Compound	Space group	System	Theory	Electron band mass [m_e]
C₂H₆Hg₂O₆S₂	C2/c, monoclinic	P = 4.5 GPa	HSE06+D3(BJ)	0.66
Cd3ZnTe4	R3m	-	LMBJ	0.15